Calculations on a phosphorus–hydrogen defect pair (P_Si–Hᵢ) in quartz (silicon dioxide) (#154) (charge -1, spin 1/2, about C1 symmetry, nucleus: O with 2 Si at 1.61 Å, 3.78 Å from the atom with the most spin) with HSE06 (remark: this charge is never the stable one) yield a smallest-magnitude principal value of the ¹⁷O hyperfine tensor of -4.91 MHz, a principal component of A(¹⁷O) with the second-largest magnitude of -4.94 MHz, an oxygen-17 hyperfine interaction tensor eigenvalue farthest from zero of -6.79 MHz and a core spin-polarisation contribution to A_iso(¹⁷O) of 0.22 MHz.
With HSE06, we obtain for Mo on Hf's site in monoclinic HfO2 (P21/c) (charge -1, spin 3/2, about C1 symmetry, nucleus: O with 2 Hf at 2.02 to 2.10 Å and 1 Mo at 2.11 Å, 2.11 Å from the atom with the most spin) a smallest-magnitude principal value of the ¹⁷O hyperfine tensor of -0.05 MHz, a principal component of A(¹⁷O) with the second-largest magnitude of 2.11 MHz, an oxygen-17 hyperfine interaction tensor eigenvalue farthest from zero of 5.00 MHz and a core spin-polarisation contribution to A_iso(¹⁷O) of 0.97 MHz.